First-principles data

Q: What does AM05 give for Rb₂CoNi₂S₄ [Fmmm]?
A: The computed HOMO-LUMO energy gap ΔEHL is 0.000 eV.

Task: estimate the r2SCAN+rVV10 result for a N dopant on a B site (N(B)) in CaB₁₂Sn [Fm3̄m] (1-in-48 replacement).
Answer: computed HOMO-LUMO energy gap ΔEHL 0.000 eV

Task: estimate the DFT (PBEsol) result for a neutral interstitial Cu atom (Cuᵢ) in In₈P₇Sb [R3m] (supercell of 48 atoms).
Answer: computed HOMO-LUMO energy gap ΔEHL 0.000 eV

Task: estimate the HLE17 result for a neutral Ga-on-As antisite (site 1 of 3) in Ga5Al3P5As3 [Pm] (32-atom cell) (remark: doubtful: the moment doesn't fit the electron count, so bands are partly filled on this k-mesh).
Answer: computed HOMO-LUMO energy gap ΔEHL 0.000 eV

Q: What does r2SCAN+D3(BJ) give for a neutral In vacancy (site 7 of 8) in In8TeS2Se5 [P3m1] (48-atom cell)?
A: The computed HOMO-LUMO energy gap ΔEHL is 0.000 eV.

Task: estimate the hybrid DFT (HSE06) result for an Au dopant on a Ni site (Au(Ni)) in cubic NiO (doped with 3.7% gold) (remark: not the ground state).
Answer: computed HOMO-LUMO energy gap ΔEHL 0.000 eV, M_tot per cell 51 μB and highest spin magnetic moment among all atomic sites 1.744 μB

Q: What does DFT (PBEsol) give for a Bi dopant on a Te site (Bi(Te)) in RbGdTe₄ [P4/nbm] (1-in-16 replacement)?
A: The computed HOMO-LUMO energy gap ΔEHL is 0.000 eV.

Q: What does r2SCAN+D3(BJ) give for a S dopant on a Se site (S(Se)) in chalcopyrite CuInSe₂ [I4̄2d] (1-in-16 replacement)?
A: The computed HOMO-LUMO energy gap ΔEHL is 0.056 eV.

Q: What does DFT (LDA) give for a Sb dopant on a Te site (Sb(Te)) (4-fold site) in Sc₂Te₃ [P1̄] (1-in-18 replacement)?
A: The computed HOMO-LUMO energy gap ΔEHL is 0.000 eV.

Task: estimate the DFT (PBEsol) result for a Sb dopant on a Sn site (Sb(Sn)) in ZrSnS₂Se₂ [Cc] (1-in-4 replacement).
Answer: computed HOMO-LUMO energy gap ΔEHL 0.000 eV

Q: What does r2SCAN+D4 give for a Cd dopant on a Zn site (Cd(Zn)) in Zn₃N₂ [Ia3̄] (1-in-24 replacement)?
A: The computed HOMO-LUMO energy gap ΔEHL is 0.043 eV.

Q: What does r2SCAN+D3(BJ)-ATM give for a neutral N vacancy (site 2 of 3) in In8N3P2As3 [Pm] (32-atom cell)?
A: The computed HOMO-LUMO energy gap ΔEHL is 0.000 eV.